Computed values

bare m-HfO2(-111) surface, surface Hf atom (bonded to 6 O, and to I of the adsorbate; 1.4 Å below the adsorbate-free surface's top heavy atom; one of 4 alike) beside reacted TiI4 (split into I3Ti (on Hf and O) and I (on Hf)), coverage 0.76 × 10¹⁴ cm⁻²
functional: PBEsol ΔSCF on r²SCAN+rVV10 geometries
remark: its lab check passed, but had no case like this; other products may be lower; less sure for a transition metal in a compound
core-level Hf 4f7/2 binding-energy shift (relative to the substrate's own line): 0.13 eV